{"compound": "niobium(III) nitride (NbN)", "space_group": "P-6m2", "system": "zirconium diffusion by exchange with a vacancy, on the Nb sublattice, in a pair with one Nb vacancy", "method": "r²SCAN", "Bader charge of Zr (at the transition state) [e]": 1.92, "magnetic moment of Zr (at the transition state) [μB]": 0, "relaxation volume (at the transition state) [Å³]": 0.4, "shortest Zr-N distance (at the transition state) [Å]": 2.22, "shortest Zr-Nb distance (at the transition state) [Å]": 2.89}
{"compound": "adsorbate-free Mo (110) facet", "system": "surface Mo atom (bonded to 10 Mo, and to O and S of the adsorbate; 0.1 Å above the adsorbate-free surface's top heavy atom; one of 2 alike) beside reacted SO2 (split into 2 × O (on Mo) and S (on Mo)), at a coverage of 0.89/nm²", "method": "RPBE ΔSCF on r2SCAN+rVV10 geometries", "remark": "other products may be lower", "core-level Mo 3d5/2 binding energy (from the Fermi level, calibrated to one measured line) [eV]": 227.99, "core-level Mo 3d5/2 binding-energy shift (relative to the substrate's own line) [eV]": 0.09}
{"compound": "zinc-blende gallium monophosphide", "system": "Mn_Ga, charge 0, spin 2, about C3v symmetry, nucleus: Ga with 4 P at 2.36 to 2.37 Å, 3.86 Å from the atom with the most spin, mean of 3 alike", "method": "HSE06", "remark": "the isotropic part lacks core polarization", "isotropic ⁶⁹Ga hyperfine coupling a [MHz]": 21.0, "axial ⁶⁹Ga hyperfine coupling b (A∥ = a + 2b) [MHz]": 0.70}
{"compound": "amorphous mixed oxide of indium, gallium and zinc in the atomic proportions 3:2:1", "system": "O atom (bonded to 2 In and 1 Ga; 2.89 Å from the defect) at an O vacancy with one H 2.0 Å away (charge -1; as H on metal; the missing O was bonded to 3 In and 1 Ga; the metals nearest to the vacant site are Ga at 1.8 Å, In at 1.8 Å, In at 2.2 Å, In at 2.4 Å and Ga at 3.8 Å)", "method": "r²SCAN", "remark": "not checked against measurements; a learned potential made the glass; it may ionize in a larger cell; metals trap two of the electrons, and in HSE06 such forms are almost never as stable as charge +1; without the cell's charged background, about 0.2 eV higher per unit of positive charge; with the core hole its sign may differ", "initial-state O 1s binding-energy shift (relative to its element's mean in the defect-free film) [eV]": -0.07, "initial-state O 1s binding-energy shift (relative to the same atom without the defect) [eV]": -0.01}
{"compound": "(110) surface of germanium with one F atop every top-layer Ge atom", "system": "etch step (*Ge)GeF3 + Cl2(g) → *GeCl + GeClF3(g) (Cl2 breaking the last Ge-Ge back bond; once the site has reacted with 2 F2), lateral cell area of 1.36 nm²", "method": "rev-vdW-DF2//r2SCAN+rVV10", "remark": "not checked against measurements", "reaction energy (from the separated reactants to the separated products) [eV]": -2.65}
{"compound": "clean α-Al2O3(0001)", "system": "surface Al atom (bonded to 3 O, and to Cl of the adsorbate; 0.5 Å above the adsorbate-free surface's top heavy atom) beside the adsorbed product of the step BCl3 → BCl2* + Cl*, at a coverage of 0.73/nm²", "method": "r2SCAN ΔSCF on r2SCAN+rVV10 geometries", "remark": "its lab check passed, but had no case like this; the product may have lower forms", "core-level Al 2p3/2 binding-energy shift (relative to the substrate's own line) [eV]": -0.60, "initial-state part of the Al 2p3/2 shift (relative to the substrate's own line) [eV]": -0.91, "final-state (screening) part of the Al 2p3/2 shift (relative to the substrate's own line) [eV]": 0.31}
{"compound": "4H-carborundum", "system": "B_C–P_C, 4H polytype, charge 0, on the C site with 4 Si at 1.89 Å and the C site with 4 Si at 1.88 to 1.90 Å, atom: P with 4 Si at 2.14 to 2.15 Å, part of the defect", "method": "HSE06 ΔSCF on r2SCAN geometries", "remark": "such values missed their lab check, which had only other elements", "core-level P 2p binding-energy shift (relative to P on Si's site at charge +1) [eV]": -3.63}
{"compound": "bilayer with ZrS2 below and ZrSSe above, AbC BaC stacking, ZrSSe layered Se-Zr-S from the bottom", "system": "stacking sequence read from the bottom up, capital letters denote anions, lattice-matched by strain", "method": "rev-vdW-DF2", "remark": "not checked against measurements; sensitive to the choice of valence shells", "energy relative to AbC AcB stacking [meV per unit cell]": 3.23, "interlayer spacing between the facing atomic planes [Å]": 3.037}
{"compound": "Mo3Al", "space_group": "Pm-3n", "system": "diffusion of interstitial carbon, exposed to CH4 and H2 at 1 bar each, extrapolated from infinite dilution, ignoring compound formation", "method": "r2SCAN + harmonic transition-state theory", "remark": "not checked against measurements", "log10 of the permeability in atoms/(m s) (100 °C)": -28.1, "log10 of the permeability in atoms/(m s) (400 °C)": -3.1, "log10 of the permeability in atoms/(m s) (800 °C)": 8.7}
{"compound": "tetragonal SrTiO3", "space_group": "I4/mcm", "system": "W on Ti's site, charge +1, spin 1/2, about C1 symmetry, nucleus: Ti with 6 O at 1.88 to 2.02 Å, 3.92 Å from the atom with the most spin", "method": "PBEsol on HSE06 geometries", "remark": "not checked against measurements; some of the distortion may be the host's own", "quadrupole coupling eQVzz/h of ⁴⁷Ti [MHz]": -4.19}
{"compound": "amorphous In-Zn oxide (In:Zn = 1:2)", "system": "Zn atom (bonded to 4 O; 3.76 Å from the defect) at an O vacancy (charge +2; the missing O was bonded to 2 In and 2 Zn; nearest metals Zn at 2.2 Å, In at 2.5 Å, Zn at 2.6 Å, In at 2.6 Å and Zn at 3.3 Å)", "method": "r²SCAN", "remark": "not checked against measurements; a learned potential made the glass; without the cell's charged background, about 0.2 eV higher per unit of positive charge; with the core hole its sign may differ", "initial-state Zn 1s binding-energy shift (relative to its element's mean in the defect-free film) [eV]": 0.15, "initial-state Zn 1s binding-energy shift (relative to the same atom without the defect) [eV]": 0.14}
{"compound": "gas-phase abstraction Al(CH3CH(CH3)O)(CH3)2 + O → Al(CH3CH(CH3)O)(CH2)(CH3) + OH", "method": "PW6B95-D3(BJ)//ωB97X-D3(BJ)", "remark": "the same calculation in ωB97M-V missed its lab check on activation energies; the saddle lies below the separated products", "activation enthalpy at 298 K (from separated reactants, triplet path) [kJ/mol]": -113.0}
{"compound": "carbon (C)", "space_group": "Fd-3m", "system": "Si_C–H_i, total spin moment of 1 μB in the 0 charge state and 0 μB in the -1 charge state, with a metastable structure in the 0 charge state", "method": "HSE06", "remark": "the pair isn't bound at some charges", "mass-weighted displacement ΔQ between the charge states (0/-1) [amu^½ Å]": 0.70, "largest displacement of an atom between the charge states (0/-1) [Å]": 0.11}
{"compound": "gaseous ZrMeCl", "system": "name: chloro(methyl)zirconium", "method": "G0W0@ωB97X-D3(BJ)//ωB97X-D3(BJ)", "remark": "not checked against measurements; a ground state's spin is unsure", "binding energy of occupied level 1 (counted from the highest, with levels of like energy grouped) [eV]": 7.0, "binding energy of occupied level 2 (counted from the highest, with levels of like energy grouped) [eV]": 7.2, "binding energy of occupied level 3 (counted from the highest, with levels of like energy grouped) [eV]": 9.8, "binding energy of occupied level 4 (counted from the highest, with levels of like energy grouped) [eV]": 11.6, "binding energy of occupied level 5 (counted from the highest, with levels of like energy grouped) [eV]": 12.3, "binding energy of occupied level 6 (counted from the highest, with levels of like energy grouped) [eV]": 13.9}
{"compound": "monoclinic gallium sesquioxide", "system": "Al_Ga–Mg_Ga, charge +1, spin 1, on the Ga site with 6 O at a mean 2.00 Å and the Ga site with 6 O at a mean 2.00 Å, about C1 symmetry, nucleus: Mg with 6 O at 1.96 to 2.16 Å, part of the defect, 2.14 Å from the atom with the most spin", "method": "HSE06", "remark": "the isotropic part lacks core polarization", "principal ²⁵Mg hyperfine value (smallest in size) [MHz]": 1.70, "principal ²⁵Mg hyperfine value (middle in size) [MHz]": 1.91, "principal ²⁵Mg hyperfine value (largest in size) [MHz]": 2.20}
{"compound": "Al(CH3CH(CH2)CH3)3 adsorbed on Al/Ni-terminated NiAl(110) precovered with 1.2 acac per nm²", "system": "1.64 nm² cell, acac: acetylacetonate", "method": "rev-vdW-DF2", "net Bader charge on the adsorbate [e]": -0.22, "work function change on adsorption [eV]": 0.26, "highest harmonic wavenumber of the adsorbate [cm-1]": 3006}
{"compound": "wurtzite AlN", "space_group": "P63mc", "system": "Be on Al's site next to Ge on Al's site, charge +1, spin 1/2, about C1 symmetry, nucleus: Be with 3 N at 1.70 to 1.77 Å, part of the defect, 2.56 Å from the atom with the most spin", "method": "HSE06", "isotropic ⁹Be hyperfine coupling a [MHz]": 1.56, "axial ⁹Be hyperfine coupling b (A∥ = a + 2b) [MHz]": -0.62, "quadrupole coupling eQVzz/h of ⁹Be [MHz]": 1.98, "field-gradient asymmetry η": 0.27, "net spin on the atom (in its Voronoi cell) [electrons]": 0.008, "net s spin on the atom (in its PAW sphere) [electrons]": -0.001}
{"compound": "germanium(II) telluride (GeTe)", "space_group": "R3m", "system": "polar rhombohedral phase, uniaxial tensile stress along [2-1-10], lateral stresses relaxed", "method": "r²SCAN", "remark": "past the first instability in r2SCAN", "transverse strain (along [01-10], at 20% tensile strain) [%]": -7.8, "transverse strain (along [01-10], at 22.5% tensile strain) [%]": -9.8, "transverse strain (along [01-10], at 25% tensile strain) [%]": -11.6, "transverse strain (along [01-10], at 27.5% tensile strain) [%]": -13.7}
{"compound": "hydroxylated α-cristobalite SiO2(101) (single silanols, 4.9 OH/nm²)", "system": "reaction O-W(NtBu)2(NMe2)* + H → O-W(NtBu)2(NMeCH2)* + H2 (hydrogen abstraction by a radical; following O-H* + W(NtBu)2(NMe2)2 → O-W(NtBu)2(NMe2)* + HNMe2; the grafted W is bonded to one O of the surface), periodic cell with a 1.63 nm² cross section", "method": "RPBE//r2SCAN+rVV10", "remark": "not checked against measurements", "reaction energy (from the separated reactants to the separated products) [eV]": -0.69, "reaction energy (from the separated reactants to the adsorbed products, before desorption) [eV]": -0.67, "desorption energy of the gaseous product [eV]": -0.02}
{"compound": "gas-phase dissociative ionization e⁻ + SeCl(OSiMe3) → Se(OSiMe3) + Cl⁺ + 2 e⁻", "method": "B2GP-PLYP-D3(BJ)//ωB97X-D3(BJ)", "remark": "not checked against measurements", "thermochemical threshold energy at 0 K [eV]": 15.45}
{"compound": "MgO", "space_group": "Fm-3m", "system": "Re on Mg's site, net spin 1 μB at charge 0 and 0 μB at charge -1", "method": "DD-r2SCAN", "remark": "such values missed their lab check", "relaxation energy (charge 0, from the geometry of charge -1) [eV]": 1.22, "Huang Rhys factor (charge 0, from the geometry of charge -1)": 16, "effective phonon energy (charge 0, along the 0/-1 configuration coordinate) [meV]": 74, "relaxation energy (charge -1, from the geometry of charge 0) [eV]": 1.26, "Huang Rhys factor (charge -1, from the geometry of charge 0)": 16, "effective phonon energy (charge -1, along the 0/-1 configuration coordinate) [meV]": 73}
{"compound": "zirconium(IV) carbide (ZrC)", "space_group": "Fm-3m", "system": "diffusion of interstitial oxygen, resting state: O_C + kicked-out C", "method": "RPBE + harmonic transition-state theory on rescaled r2SCAN geometries and vibrations", "remark": "not checked against measurements; most of the impurity would be trapped at vacancies, so a measured diffusivity would be lower; reaching this path from the most stable site may cost more", "log10 of the diffusivity in m²/s (100 °C)": -37.5, "log10 of the diffusivity in m²/s (400 °C)": -24.2, "log10 of the diffusivity in m²/s (800 °C)": -18.0, "activation energy of diffusion (Arrhenius slope at 400 °C) [eV]": 2.21, "log10 of the diffusion prefactor D0 in m²/s (400 °C)": -7.7}
{"compound": "the aqueous oxidation of the In-As bond of In(OH)2(H2O)-AsH2 (a cluster model of InAs) by H2O2", "system": "no further explicit waters, etchant at 1 mol/L, multistep oxidation", "method": "LC-ωPBE-D3(BJ)/SMD//B3LYP-D4", "remark": "this method missed its lab check; includes the metal's uptake of water; the metal may hold too few waters", "Gibbs energy of the reactant complex relative to the separated reactants (25 °C) [kJ/mol]": 7.2, "Gibbs energy of the first transition state relative to the separated reactants (As-O forms, O-O breaks and H transfer, 25 °C) [kJ/mol]": 145.7, "Gibbs energy of the first intermediate relative to the separated reactants (with the bond whole and no new group other than water on the metal after the oxidant has split, 25 °C) [kJ/mol]": -245.0, "Gibbs energy of the second intermediate relative to the separated reactants (with the bond whole and no new group other than water on the metal after the oxidant has split, 25 °C) [kJ/mol]": -268.0, "Gibbs energy of the third transition state relative to the separated reactants (In-O forms, 25 °C) [kJ/mol]": -252.2, "Gibbs energy of the third intermediate relative to the separated reactants (with the bond whole and a new group other than water on the metal after the oxidant has split, 25 °C) [kJ/mol]": -260.1}
{"compound": "galena (lead monosulfide)", "system": "Ru_Pb", "method": "DD-RSH-CAM", "remark": "this method missed its lab check", "highest stable charge [e]": 1, "lowest stable charge [e]": 0.00}
{"compound": "aluminium (Al)", "space_group": "Fm-3m", "system": "yttrium diffusion by exchange with a vacancy, on the Al sublattice, in a pair with one Al vacancy", "method": "r²SCAN", "magnetic moment of Y (at the transition state) [μB]": 0, "relaxation volume (at the transition state) [Å³]": 16.7, "shortest Y-Al distance (at the transition state) [Å]": 2.91}
{"compound": "a-Ta2O5 (4.7 OH/nm²)", "system": "C atom (in C3H8AlO2; bonded to H, O and 2 C) of the adsorbed product of the step O-AlMe(OiPr)* + H2O → O-Al(OH)(OiPr)* + CH4 (earlier: AlMe2(OiPr) monomer binds at O-H and loses Me as CH4), at a coverage of 0.79/nm²", "method": "r2SCAN ΔSCF on r2SCAN+rVV10 geometries", "remark": "its lab check passed, but had no case like this; one small patch, and a learned potential made the glass; the surface is metastable, as it has a lower form; the product may have lower forms", "core-level C 1s binding energy (from the vacuum level of the adsorbate-free surface, calibrated to one measured line) [eV]": 290.76}
{"compound": "monoclinic HfO2, space group P21/c, doped with lanthanum (6.25% of cation sites) and containing 1.56% compensating oxygen vacancies", "system": "epitaxially strained to the (001) plane of the polar phase at 0% biaxial strain, in its own lowest-energy orientation, single Hf30La2O63 SQS", "method": "r2SCAN+rVV10", "remark": "not checked against measurements", "computed band gap (counting any defect levels) [eV]": 4.12}
{"compound": "In-Zn-O in the amorphous phase (In:Zn at. ratio 2:1)", "system": "O atom (neighbours Zn at 2.03 Å (which has 4 O), Zn at 2.08 Å (4 O), In at 2.09 Å (5 O), In at 2.17 Å (5 O); 3.36 Å from the defect) at an O vacancy (charge +2; the missing O was bonded to 3 In; nearest metals In at 2.0 Å, In at 2.3 Å, Zn at 3.3 Å, In at 3.3 Å and In at 3.6 Å)", "method": "r²SCAN", "remark": "such values missed their lab check; a learned potential made the glass; the structure isn't a minimum in HSE06; includes a lasting rearrangement of the glass", "quadrupole coupling C_Q of ¹⁷O [MHz]": -2.63, "field-gradient asymmetry η": 0.61}
{"compound": "the reaction Ru(acac)3(g) + 1/2 H2(g) → Ru(s) + Hacac(g) + 2 CH2CO(g) + 5/2 C2H4(g) + CO2(g)", "system": "Hacac: acetylacetone (enol), acac: acetylacetonate", "method": "ωB97M-V with measured sublimation enthalpies", "remark": "this method missed its lab check", "reaction enthalpy at 298 K [eV]": 3.08}
{"compound": "chlorine interstitial (Cl_i) in amorphous In2O3", "system": "mean over sites, Fermi level at the conduction band minimum, against ½Cl2", "method": "HISS", "remark": "a learned potential made the glass; not checked against measurements", "formation energy (charge -1) [eV]": -0.85}
{"compound": "zirconium monosilicide (ZrSi)", "space_group": "Cmcm", "system": "zirconium-on-silicon-site plus silicon monovacancy pair", "method": "r²SCAN", "remark": "not checked against measurements", "migration volume (along c) [Å³]": 6.1, "Vineyard attempt frequency (along c) [THz]": 20, "magnitude of the saddle's imaginary frequency (along c) [THz]": 1.5}
{"compound": "monoclinic hafnium(IV) oxide", "space_group": "P21/c", "system": "Sc_Hf–V_O, charge +2, spin 1/2, on the O site with 3 Hf at a mean 2.08 Å, about C1 symmetry, nucleus: Hf with 7 O at 2.04 to 2.31 Å, 2.31 Å from the atom with the most spin", "method": "DD-PBE0 on HSE06 geometries", "net spin on the atom (in its Voronoi cell) [electrons]": -0.009}